DFT results

At the r²SCAN level, O_i in NbGa2 (space group Pnma) shows a net spin moment change of the simulation cell after inserting one oxygen atom of 0.00 Bohr magnetons.
At the r²SCAN level, Bi2IrO6 (space group P42/mnm) shows a particle flatness (Wulff model) of 1, a proportion of the equilibrium particle surface occupied by the dominant facet type of 51 % and a weighted surface energy γ̄ (Wulff shape) of 0.51 J/m^2.